amorphous HfO2 with 6.7 OH per nm², reaction O-H* + HfCpCl3 → O-Hf(C5H5)Cl2* + HCl (HfCpCl3 = trichloro(cyclopentadienyl)hafnium) at a full inhibitor layer of aniline (bound by aniline + OH* → C6H6N* + H2O; 4.2 per nm²), less one molecule per cell,, 1.19 nm² cell; ωB97M-V//r2SCAN+rVV10 (remark: not checked against measurements; from a constrained structure, not a true saddle; one patch of a glass that a learned potential made; the true top may be higher); apparent activation energy relative to the separated reactants: 0.11 eV; surface reaction barrier starting from the adsorbed state: 1.06 eV; ΔETS, inhibited minus uninhibited surface, each at its best site: 1.28 eV
amorphous SiO₂ with 4.1×10¹⁴ OH/cm², reaction Mo(MeCp)(CO)2(NO) → Mo(MeCp)(CO)(NO)* + CO (Mo(MeCp)(CO)2(NO) = dicarbonyl(methylcyclopentadienyl)(nitrosyl)molybdenum) at a full inhibitor layer of bis(dimethylamino)dimethylsilane (bound by SiMe2(NMe2)2 + H* → SiC4H12N* + C2H7N; 2.1 per nm²), less one molecule per cell,, surface cell area 1.45 nm²; ωB97M-V//r2SCAN+rVV10 (remark: not checked against measurements; one patch of a glass that a learned potential made; the reference layer relaxed to a lower form; the slab has a lower form); apparent activation energy relative to the separated reactants: 0.93 eV; surface reaction barrier starting from the adsorbed state: 1.81 eV; ΔETS, inhibited minus uninhibited surface, each at its best site: 0.42 eV; adsorbed-product state energy with respect to the isolated reactants: 0.78 eV; overall energy change of reaction from isolated reactants to isolated products: 0.80 eV
amorphous Al₂O₃ with 7.2×10¹⁴ OH/cm², reaction MoCl5 → MoCl4* + Cl* at a full inhibitor layer of FC6H4NH2 (bound by FC6H4NH2 + OH* → C6H5NF* + H2O; 3.6 per nm²), less one molecule per cell,, surface cell area 1.11 nm²; optB88-vdW//r2SCAN+rVV10 (remark: not checked against measurements; an unconfirmed saddle; one patch of a glass that a learned potential made; the slab has a lower form); apparent activation energy relative to the separated reactants: -0.43 eV; surface reaction barrier starting from the adsorbed state: 0.79 eV; ΔETS, inhibited minus uninhibited surface, each at its best site: 1.15 eV
bare (111) face of copper, reaction [C4H3S]* + Ru(tmm)(CO)3 → [C4H3S]Ru(tmm)(CO)2* + CO (Ru(tmm)(CO)3 = tricarbonyl(trimethylenemethane)ruthenium) at a full inhibitor layer of thiophene (bound by thiophene → C4H3S* + ½ H2; 4.7 per nm²), less one molecule per cell,, surface cell area 1.48 nm²; rev-vdW-DF2//r2SCAN+rVV10 (remark: not checked against measurements; an unconfirmed saddle); apparent activation energy relative to the separated reactants: 1.49 eV; surface reaction barrier starting from the adsorbed state: 2.05 eV
Cu2O(100) with 5.6 bridging OH per nm² (a model of copper's native oxide), carrying the product of O-H* + CoCp2 → O-Co(C5H5)* + CpH, reaction Co(C5H5)* + H2 → CoH* + CpH, surface cell area 1.43 nm²; r2SCAN+rVV10 (remark: not checked against measurements; a spin crossing wasn't calculated; the precursor's own reaction is doubtful); apparent activation energy relative to the separated reactants: 0.60 eV
(0001) facet of hexagonal La₂O₃ bearing 10.0 hydroxyl (OH) groups per square nanometer, reaction HfCl4 → HfCl3* + Cl* at a full inhibitor layer of butanethiol (bound by BuSH + OH* → C4H9S* + H2O; 5.8 per nm²), less one molecule per cell,, surface cell area 1.20 nm²; r2SCAN+rVV10 (remark: not checked against measurements; other bonds change too; the inhibitors move aside, over an unknown barrier; the slab has a lower form; the surface has many forms, and lower ones may exist; the top may be a constrained point on the way into the layer); apparent activation energy relative to the separated reactants: -0.19 eV; ΔETS, inhibited minus uninhibited surface, each at its best site: 3.01 eV
bare (0001) face of cobalt, reaction Ru(tmm)(CO)3 → Ru(tmm)(CO)3* (between the inhibitors; Ru(tmm)(CO)3 = tricarbonyl(trimethylenemethane)ruthenium) at a full inhibitor layer of trimethoxy(propyl)silane (bound by Si(nPr)(OMe)3 → SiC6H15O3* + ½ H2; 1.4 per nm²), surface cell area 1.47 nm²; optB88-vdW//r2SCAN+rVV10 (remark: not checked against measurements; the top may be a constrained point on the way into the layer); apparent activation energy relative to the separated reactants: 0.06 eV; surface reaction barrier starting from the adsorbed state: 0.73 eV
bare (110) face of tungsten, reaction [C6H6N]* + Hf(MeCp)2Me2 → Me* + [C6H6N]Hf(MeCp)2Me* (Hf(MeCp)2Me2 = dimethylbis(methylcyclopentadienyl)hafnium) at a full inhibitor layer of aniline (bound by aniline → C6H6N* + ½ H2; 2.7 per nm²), surface cell area 1.48 nm²; r2SCAN+rVV10 (remark: not checked against measurements); apparent activation energy relative to the separated reactants: 0.19 eV; surface reaction barrier starting from the adsorbed state: 1.08 eV; adsorbed-product state energy with respect to the isolated reactants: -1.07 eV
amorphous InGaZnO₄ with 6.9×10¹⁴ OH/cm², reaction HfCl4 → HfCl3* + Cl* at a full inhibitor layer of butanethiol (bound by BuSH + OH* → C4H9S* + H2O; 5.2 per nm²), surface cell area 1.16 nm²; optB88-vdW//r2SCAN+rVV10 (remark: not checked against measurements; a surface atom is drawn up, over an unknown barrier; one patch of a glass that a learned potential made; the slab has a lower form; the top may be a constrained point on the way into the layer); apparent activation energy relative to the separated reactants: 0.55 eV; ΔETS, inhibited minus uninhibited surface, each at its best site: 2.25 eV
amorphous MoO₃ slab with a surface OH density of 4.1 per nm², modeling the native oxide on molybdenum, reaction O-[C4H12NSi]* + MoO2Cl2 → O-MoO2Cl* + [C4H12NSi]Cl at a full inhibitor layer of bis(dimethylamino)dimethylsilane (bound by SiMe2(NMe2)2 + H* → SiC4H12N* + C2H7N; 2.0 per nm²), less one molecule per cell,, surface cell area 1.46 nm²; HSE06-D3(BJ)//r2SCAN+rVV10 (remark: not checked against measurements; one patch of a glass that a learned potential made); apparent activation energy relative to the separated reactants: 0.79 eV; surface reaction barrier starting from the adsorbed state: 1.63 eV; adsorbed-product state energy with respect to the isolated reactants: -0.05 eV; overall energy change of reaction from isolated reactants to isolated products: 0.82 eV
hydroxylated monoclinic ZrO2(-111), with 4.5 bridging OH per nm², carrying the product of O-H* + Ru(PhEt)(Et-chd) → O-Ru(PhEt)(Et-chd·H)*, reaction Ru(PhEt)(Et-chd·H)* + H2 → RuH(PhEt)(Et-chd·H)* + H* (with that H on an atom that held the fragment), surface cell area 1.33 nm²; rev-vdW-DF2//r2SCAN+rVV10 (remark: not checked against measurements; a higher saddle may lie on the way; a lower path may exist; an unconfirmed saddle; the reference surface relaxed to a lower form; the surface rearranged as it relaxed); apparent activation energy relative to the separated reactants: 0.95 eV
Si(100)-(2×1) with one Si–OH and one Si–H per dimer and all Si–OH sites along the same edge of the row, reaction Si-H* + MoCl5 → Si-MoCl4* + HCl, surface cell area 1.18 nm²; optB88-vdW//r2SCAN+rVV10 (remark: r2SCAN+rVV10 missed its lab check on barriers; a lower path may exist); apparent activation energy relative to the separated reactants: -0.20 eV
amorphous WO₃, OH coverage 4.1 nm⁻² (native WOx model), reaction O-H* + MoO2Cl2 → O-MoO2Cl* + HCl at a full inhibitor layer of trimethoxy(propyl)silane (bound by Si(nPr)(OMe)3 + H* → SiC5H13O2* + CH4O; 2.0 per nm²), less one molecule per cell,, surface cell area 1.46 nm²; HSE06-D3(BJ)//r2SCAN+rVV10 (remark: not checked against measurements; from a constrained structure, not a true saddle; one patch of a glass that a learned potential made); apparent activation energy relative to the separated reactants: -0.51 eV; surface reaction barrier starting from the adsorbed state: 0.38 eV; ΔETS, inhibited minus uninhibited surface, each at its best site: -0.19 eV
bare TiN(100), reaction Ru(tmm)(CO)3 → Ru(tmm)(CO)2* + CO* (Ru(tmm)(CO)3 = tricarbonyl(trimethylenemethane)ruthenium) at a full inhibitor layer of 1-octanethiol (bound by OctSH → C8H17S* + ½ H2; 5.6 per nm²), 1.78 nm² cell; r2SCAN+rVV10 (remark: not checked against measurements; from a constrained structure, not a true saddle); apparent activation energy relative to the separated reactants: 6.41 eV; surface reaction barrier starting from the adsorbed state: 6.72 eV; ΔETS, inhibited minus uninhibited surface, each at its best site: 7.18 eV
bare (0001) face of ruthenium, reaction Ru(EtCp)2 → C14H17Ru* + H* (by C-H scission; Ru(EtCp)2 = bis(ethylcyclopentadienyl)ruthenium) at a full inhibitor layer of (dimethylamino)dimethyl(octyl)silane (bound by SiMe2(nOct)(NMe2) → SiC12H28N* + ½ H2; 1.9 per nm²), less one molecule per cell,, surface cell area 1.57 nm²; r2SCAN+rVV10 (remark: not checked against measurements; the reference layer relaxed to a lower form); apparent activation energy relative to the separated reactants: -0.29 eV; surface reaction barrier starting from the adsorbed state: 0.96 eV; ΔETS, inhibited minus uninhibited surface, each at its best site: 2.00 eV; adsorbed-product state energy with respect to the isolated reactants: -1.17 eV
wurtzite CoO(0001) with 5.7 bridging OH per nm² (a model of cobalt's native oxide), reaction Ru(tmm)(CO)3 → C7H5O3Ru* + H* (by C-H scission, and then H2O leaves to the gas; Ru(tmm)(CO)3 = tricarbonyl(trimethylenemethane)ruthenium) at a full inhibitor layer of butylphosphonic acid (bound by BuPO3H2 → PC4H10O3* + H*; 2.8 per nm²), less one molecule per cell,, 1.40 nm² cell; rev-vdW-DF2//r2SCAN+rVV10 (remark: not checked against measurements; from a constrained structure, not a true saddle; the highest top is that of the by-product's leaving; the true top may be higher; this method nearly closes the oxide's gap); apparent activation energy relative to the separated reactants: 1.17 eV; surface reaction barrier starting from the adsorbed state: 2.00 eV; energy of an earlier top, at which the bonds change (relative to the separated reactants): 0.52 eV
Si₀.₅Ge₀.₅(100)-(2×1) with the dangling bond of each dimer atom saturated by one H, reaction MoOCl4 → MoCl4* + O*, surface cell area 1.22 nm²; HSE06-D3(BJ)//r2SCAN+rVV10 (remark: r2SCAN+rVV10 missed its lab check on barriers; a higher saddle may lie on the way; one random arrangement of the alloy; other bonds change too); apparent activation energy relative to the separated reactants: -0.20 eV
bare tetragonal W₂N(001) in the β-Mo₂N structure, reaction MoO2Cl2 → MoO2Cl* + Cl* at a full inhibitor layer of (dimethylamino)trimethylsilane (bound by SiMe3(NMe2) → SiC5H14N* + ½ H2; 2.0 per nm²), less one molecule per cell,, surface cell area 1.46 nm²; r2SCAN+rVV10 (remark: not checked against measurements; its electronic state is in doubt; the slab has a lower form); apparent activation energy relative to the separated reactants: -5.15 eV; surface reaction barrier starting from the adsorbed state: 0.92 eV; ΔETS, inhibited minus uninhibited surface, each at its best site: 1.35 eV; adsorbed-product state energy with respect to the isolated reactants: -6.22 eV
bare (110) face of tantalum, reaction MoF6 → MoF4* + F* + F* (in which further bonds part too), surface cell area 1.23 nm²; RPBE//r2SCAN+rVV10 (remark: r2SCAN+rVV10 missed its lab check on barriers; a higher saddle may lie on the way; a lower path may exist; from a constrained structure, not a true saddle; its electronic state is in doubt; other bonds change too; the path was followed in a higher electronic state); apparent activation energy relative to the separated reactants: -2.18 eV
model Ru native oxide: disordered RuO₂ overlayer on Ru(0001), 3.8 OH per nm², reaction O-H* + Hf(NMe2)4 → O-Hf(NMe2)3* + HNMe2 (Hf(NMe2)4 = tetrakis(dimethylamido)hafnium) at a full inhibitor layer of pyridine (bound by pyridine → pyridine*; 1.9 per nm²), less one molecule per cell,, surface cell area 1.57 nm²; r2SCAN+rVV10 (remark: not checked against measurements; from a constrained structure, not a true saddle; one patch of a glass that a learned potential made); apparent activation energy relative to the separated reactants: -2.92 eV; ΔETS, inhibited minus uninhibited surface, each at its best site: 0.41 eV
bare (110) face of molybdenum, reaction [C4H9S]* + MoO2Cl2 → Cl* + [C4H9S]MoO2Cl* at a full inhibitor layer of butanethiol (bound by BuSH → C4H9S* + ½ H2; 5.9 per nm²), less one molecule per cell,, surface cell area 1.54 nm²; rev-vdW-DF2//r2SCAN+rVV10 (remark: not checked against measurements; the top may be a constrained point on the way into the layer; the top of the way in, as none of the reaction's own was located); apparent activation energy relative to the separated reactants: 0.04 eV